First-principles data

At the transition-state theory on r2SCAN+rVV10 level, the reaction O-H* + Hf(NMe2)4 → O-Hf(NMe2)3* + HNMe2 (Hf(NMe2)4 = tetrakis(dimethylamido)hafnium) at a full inhibitor layer of acetylacetone (enol) (bound by Hacac + OH* → C5H7O2* + H2O; 3.3 per nm²) on amorphous HfO2 with 6.7 OH per nm² (1.19 nm² cell, gas at 10 Pa) (remark: not checked against measurements; a surface atom is drawn up, over an unknown barrier; from a constrained structure, not a true saddle; one patch of a glass that a learned potential made; the top may be a constrained point on the way into the layer; the true top may be higher; with estimated vibrations) shows a log10 of the frequency factor for reaction of the adsorbed molecule in s⁻¹ at 250 °C of 9.9 and a log10[k(250 °C)/s⁻¹] for the adsorbed precursor state reacting of -11.0. At the r2SCAN+SOC + Boltzmann transport with a constant mean free path level, YHg (Pm-3m) (r2SCAN structure) (remark: the same calculation in r2SCAN missed its lab check; the mean Hall coefficient's sign depends on the scattering that is assumed) shows an initial slope dρ_H/dB of the ordinary Hall resistivity at 295 K (negative if electron-like) of 0.783 ×10⁻¹⁰ m³/C. According to transition-state theory on optB88-vdW//r2SCAN+rVV10, thiophene adsorbed on methylated amorphous SiO2 (a model of SiOCH), with 2.8 Si-CH3 and 1.4 OH per nm² (1.45 nm² cell) (remark: not checked against measurements; one patch of a glass that a learned potential made; the slab may have a lower form) has a molecular desorption activation energy from the local Arrhenius slope at 250 °C of 0.61 eV, a log10 of the rate constant for non-dissociative desorption in s⁻¹ at 150 °C of 8.5, a log10 of the rate constant for non-dissociative desorption in s⁻¹ at 250 °C of 10.0, a log10 of the rate constant for non-dissociative desorption in s⁻¹ at 350 °C of 10.9 and a log10 of the rate constant for non-dissociative desorption in s⁻¹ at 450 °C of 11.5. According to r2SCAN+rVV10, a shorted capacitor of tetragonal (P4mm) PbTiO3 (001) between Pt(001) electrodes (17 cation planes thick, ending in TiO2, fcc Pt strained to fit the film, abrupt single-domain model, with Nb in place of all the outermost cations at its top interface, polarized away from the top interface) (remark: not checked against measurements) has an out-of-plane polarization ratio P<sub>mid</sub>-film/P<sub>bulk</sub> of 103 %.